Computed values

Crystal; Space group; System; Method; Density of states within about 0.2 eV of the Fermi level [states/eV per atom]
Au3Sb2; P-3m1; (0001) surface, 8.2 Å film; HSE06; 0.418